formula; symmetry; case; method; remark; result
Al1 Ni2 P1 Ti2; No. 160; -; GGA-PBE; -; hole effective mass (harmonic mean over directions) 0.700 m₀
Al2 O3; No. 33; -; GGA-PBE; doubtful; hole effective mass (harmonic mean over directions) 5.392 m₀
SnGeO4; P-421m; +3% shear strain between [001] and [110]; GGA-PBEsol; -; "hole effective mass (harmonic mean over directions) 1.415 m₀; elastic strain energy 3.202 meV per atom; shear component of the stress tensor 3.158 GPa"
n = 2 Ruddlesden–Popper Sr3Ti2O7; -; -; RPBE; -; hole effective mass (harmonic mean over directions) 1.401 m₀
Ag1 Rb2 S4 Ta1; No. 70; -; GGA-PBE; -; hole effective mass (harmonic mean over directions) 1.629 m₀
ordered Hf0.75Ti0.25O2; No. 111; on the lattice of Hf3ZrO8; LDA; doubtful; hole effective mass (harmonic mean over directions) 2.485 m₀
Ge2 N4 Si1; No. 11; -; LDA; -; hole effective mass (harmonic mean over directions) 1.310 m₀
Mg6 S7 Zn1; No. 166; -; GGA-PBEsol; doubtful; hole effective mass (harmonic mean over directions) 0.893 m₀